Simulation summary

DFT (r2SCAN) gives rubidium dysprosium sulfate [Pnna, #52] (at a temperature of 300 K) a lattice thermal conductivity (a) of 2.0 W/(m K), a lattice thermal conductivity (b) of 0.64 W/(m K) and a lattice thermal conductivity (c) of 2.7 W/(m K). DFT (r2SCAN) gives As2O5 [P41212] (at 600 K) a lattice thermal conductivity (a) of 1.6 W/(m K), a lattice thermal conductivity (b) of 1.6 W/(m K) and a lattice thermal conductivity (c) of 4.3 W/(m K). DFT (r2SCAN) predicts that tetragonal tungsten disilicide [I4/mmm, #139] (at a temperature of 600 K) (remark: metallic, and in good metals electrons carry most of the heat; by r2SCAN, their part is 71 W/(m K) at 300 K; the lattice part leaves out scattering by electrons, so may be too high) has a lattice thermal conductivity (a) of 12 W/(m K), a lattice thermal conductivity (b) of 12 W/(m K) and a lattice thermal conductivity (c) of 18 W/(m K). DFT (r2SCAN) gives NbFeRuAl [F-43m, #216] (at a temperature of 300 K) a lattice thermal conductivity of 38 W/(m K), an isotopically pure lattice thermal conductivity of 43 W/(m K), a lattice thermal conductivity in 100 nm grains of 21 W/(m K), a lattice thermal diffusivity of 14 mm²/s, an isochoric heat capacity of 2.69 MJ/(m³ K) and a heat capacity weighted anharmonic linewidth percent of frequency of 0.23. DFT (r2SCAN) predicts that ordered AgBSe0.5S1.5 [C2, #5] (at a temperature of 600 K) has a lattice thermal conductivity (a) of 0.90 W/(m K), a lattice thermal conductivity (b) of 0.94 W/(m K) and a lattice thermal conductivity (c) of 0.89 W/(m K). DFT (r2SCAN) gives Li10Zn4O9 [P42/nmc, #137] (at a temperature of 300 K) a lattice thermal conductivity of 5.7 W/(m K), an isotopically pure lattice thermal conductivity of 5.8 W/(m K), a lattice thermal conductivity in 100 nm grains of 3.8 W/(m K), a lattice thermal diffusivity of 1.7 mm²/s, an isochoric heat capacity of 3.25 MJ/(m³ K) and a heat capacity weighted anharmonic linewidth percent of frequency of 2.3. DFT (r2SCAN) predicts that Mn2CoSn [Imm2, #44] (at a temperature of 600 K) (remark: metallic, and in good metals electrons carry most of the heat; the lattice part leaves out scattering by electrons, so may be too high) has a lattice thermal conductivity (a) of 2.1 W/(m K), a lattice thermal conductivity (b) of 2.2 W/(m K) and a lattice thermal conductivity (c) of 1.8 W/(m K). r²SCAN+rVV10 gives GeSi2Se6 [C2/c, #15] (at a temperature of 300 K) a lattice thermal conductivity of 1.8 W/(m K), an isotopically pure lattice thermal conductivity of 1.8 W/(m K), a lattice thermal conductivity in 100 nm grains of 1.3 W/(m K), a lattice thermal diffusivity of 1.2 mm²/s, an isochoric heat capacity of 1.45 MJ/(m³ K) and a heat capacity weighted anharmonic linewidth percent of frequency of 1.5.